According to DD-PBE0 on HSE06 geometries, Mn_{Si} in β-silicon nitride in P63/m, hexagonal (charge +1, spin 1, about Cs symmetry, nucleus: Si with 4 N at 1.72 to 1.76 Å, 3.09 Å from the atom with the most spin, mean of 2 alike) has a ∫(ρ↑ − ρ↓) dV over the atom's Voronoi cell of 0.007 electrons.
At the r2SCAN on HSE06 geometries level, a vacancy of Si next to interstitial Li in diamond cubic Si in Fd-3m (charge +1, spin 1, about Cs symmetry, nucleus: Si with 4 Si at 2.36 to 2.38 Å, 6.86 Å from the atom with the most spin) shows a ∫(ρ↑ − ρ↓) dV over the atom's Voronoi cell of 0.034 electrons.
At the HSE06 level, Hf_{Al} in sapphire (aluminum oxide) (charge 0, spin 1/2, about C3 symmetry, nucleus: Al with 6 O at 1.82 to 1.99 Å, 2.91 Å from the atom with the most spin, mean of 3 alike) shows a ∫(ρ↑ − ρ↓) dV over the atom's Voronoi cell of 0.003 electrons, an atomic s spin population ρ_s (PAW sphere) of 0.001 electrons and a d contribution to the site's PAW-sphere spin magnetisation of 0.001 electrons.
At the DD-PBE0 on HSE06 geometries level, Ti_{Hf} in baddeleyite-type hafnia (charge -1, spin 1/2, about C1 symmetry, nucleus: Hf with 7 O at 2.04 to 2.29 Å, 3.22 Å from the atom with the most spin) shows a ∫(ρ↑ − ρ↓) dV over the atom's Voronoi cell of 0.000 electrons.
According to r2SCAN on HSE06 geometries, As on Si's site next to C on O's site in α-quartz SiO2 in P3221 (charge 0, spin 1/2, about C1 symmetry, nucleus: Si with 4 O at 1.60 to 1.64 Å, 2.81 Å from the atom with the most spin) has a ∫(ρ↑ − ρ↓) dV over the atom's Voronoi cell of 0.015 electrons.
According to HSE06, the (V_{Ge}–F_{i}) defect complex in alpha-germanium (at the measured lattice, charge -2, spin 1/2, about C1 symmetry, nucleus: Ge with 3 Ge at 2.47 to 2.54 Å and 1 F at 2.75 Å, 3.24 Å from the atom with the most spin) (remark: probably depends on the cell's size; sensitive to the k-mesh) has a ∫(ρ↑ − ρ↓) dV over the atom's Voronoi cell of 0.135 electrons, an atomic s spin population ρ_s (PAW sphere) of 0.050 electrons, a site-projected net spin of p character (PAW sphere) of 0.047 electrons and a d contribution to the site's PAW-sphere spin magnetisation of 0.001 electrons.
According to r2SCAN on HSE06 geometries, the (Cl_{C}–V_{C}) defect complex in 4H-silicon carbide in P63mc, hexagonal (4H polytype, charge +2, spin 1/2, on the quasi-cubic site of C and the quasi-cubic site of C, about C1 symmetry, nucleus: Si with 3 C at 1.87 to 1.91 Å and 1 Si at 2.62 Å, 3.2 Å from the atom with the most spin) has a ∫(ρ↑ − ρ↓) dV over the atom's Voronoi cell of 0.189 electrons.
According to PBEsol on HSE06 geometries, V_{Si} in zinc-blende SiGe in F-43m, cubic (an ordered alloy, charge -2, spin 1, about C3v symmetry, nucleus: Ge with 4 Si at 2.40 to 2.41 Å, 4.1 Å from the atom with the most spin, mean of 3 alike) (remark: the ground state is unsure) has a ∫(ρ↑ − ρ↓) dV over the atom's Voronoi cell of 0.023 electrons.
According to r2SCAN on HSE06 geometries, V_{O} in bixbyite yttria (charge +1, spin 1/2, about C1 symmetry, nucleus: Y with 5 O at 2.16 to 2.29 Å, 3.71 Å from the atom with the most spin) has a ∫(ρ↑ − ρ↓) dV over the atom's Voronoi cell of 0.124 electrons.
According to HSE06, a vacancy of Ga next to a vacancy of O in InGaZnO4 in P2/m (Ga and Zn ordered in rows, charge 0, spin 1/2, on the O site with 2 Ga and 2 Zn at a mean 1.99 Å, about C1 symmetry, nucleus: Ga with 5 O at 1.87 to 2.17 Å, 1.88 Å from the atom with the most spin) has a ∫(ρ↑ − ρ↓) dV over the atom's Voronoi cell of -0.010 electrons, an atomic s spin population ρ_s (PAW sphere) of -0.006 electrons, a site-projected net spin of p character (PAW sphere) of -0.010 electrons and a d contribution to the site's PAW-sphere spin magnetisation of 0.001 electrons.
At the PBEsol on HSE06 geometries level, the (O_{N}–F_{i}) defect complex in wurtzite gallium(III) nitride (charge +1, spin 1/2, about C1 symmetry, nucleus: Ga with 4 N at 1.95 to 1.96 Å, 2.7 Å from the atom with the most spin) (remark: this charge is never the stable one) shows a ∫(ρ↑ − ρ↓) dV over the atom's Voronoi cell of 0.000 electrons.
At the DD-PBE0 on HSE06 geometries level, P_{Ga} in zinc-blende gallium(III) arsenide (charge +1, spin 1/2, about C3v symmetry, nucleus: As with 4 Ga at 2.45 Å, 7.99 Å from the atom with the most spin, mean of 6 alike) shows a ∫(ρ↑ − ρ↓) dV over the atom's Voronoi cell of 0.003 electrons.